Task: estimate the MACE-MPA-0 (machine-learned potential) result for NaAlTe2 (space group I4/mcm, No. 140).
Answer: formation energy per atom -0.7 eV/atom

Task: estimate the PBE result for Al7GaP4As4 (space group Pmm2).
Answer: formation energy per atom -0.5 eV/atom

Task: estimate the r2SCAN result for Sr2SnTiO6 (space group P4/mmm).
Answer: formation energy per atom -3.0 eV/atom

Task: estimate the PBE+U result for Na2NiSi2O6 (space group Fdd2, No. 43).
Answer: formation energy per atom -2.6 eV/atom

Task: estimate the SevenNet-l3i5+D3(BJ) (machine-learned potential) result for layered perovskite Na2La2Ti3O10.
Answer: formation energy per atom -3.1 eV/atom

Q: What does PET-MAD-S 1.6 (machine-learned potential) give for SiGe (space group C2/c)?
A: The formation energy per atom is 0.0 eV/atom.

Task: estimate the RPBE result for Zr6BiSb (space group P-6m2, No. 187).
Answer: formation energy per atom -0.2 eV/atom

Task: estimate the PBEsol result for Hf2ZrMoN4 (space group P3m1, No. 156).
Answer: formation energy per atom -1.3 eV/atom

Q: What does rev-vdW-DF2 give for RuNi3Si8 (space group Cmmm, No. 65) (remark: doubtful: it includes the strain energy of another functional's geometry)?
A: The formation energy per atom is -0.3 eV/atom.

Q: What does PBEsol give for In3BN4 (space group Pm, No. 6)?
A: The formation energy per atom is 0.0 eV/atom.

Experimentally, GeTe (R3m) has a formation enthalpy of -7.8 kcal/mol (298 K).
Q: What does LDA give for orthorhombic GeTe (remark: doubtful: it includes the strain energy of another functional's geometry)?
A: The formation energy per atom is -0.1 eV/atom.

Task: estimate the PET-OMat-S (machine-learned potential) result for CsCuSnN2 (space group P-4m2).
Answer: formation energy per atom 0.4 eV/atom

Task: estimate the rev-vdW-DF2 result for LiSn2SbBr8 (space group P4mm, No. 99).
Answer: formation energy per atom -0.9 eV/atom

Task: estimate the PBEsol result for Ge7C (space group P3m1, No. 156).
Answer: formation energy per atom 0.4 eV/atom

Q: What does WC give for Sr2MnCoO6 (space group P4/mmm) (remark: doubtful: it includes the strain energy of another functional's geometry)?
A: The formation energy per atom is -2.2 eV/atom.

Task: estimate the LDA result for ordered GaSe0.5S0.5 (space group P3m1, No. 156) (remark: doubtful: it includes the strain energy of another functional's geometry).
Answer: formation energy per atom -0.7 eV/atom